DFT results

PbBr$_{2}$O$_{4}$ (Fddd, #70)
functional: r²SCAN, of the electrons alone, at long wavelengths
n: 2.188
optical anisotropy Δn: 0.412

T2 phase W$_{5}$SiB$_{2}$
functional: PBEsol
ΔH$_{f}$: -0.3 eV/atom

Sr$_{2}$ClF$_{3}$ (P$\bar{3}$m1, #164)
functional: r²SCAN
remark: without LO-TO splitting
top zone-centre optical mode: 350 cm⁻¹

L12 TiIr$_{3}$ (Pm$\bar{3}$m, #221)
functional: r²SCAN
calculated density: 18.16 g cm⁻³
decomposition energy ΔE$_{d}$ (compound minus competing phases): -109 meV atom⁻¹
E$_{coh}$ per atom: 7.30 eV/atom
density of states at the Fermi level: 0.67 per eV per atom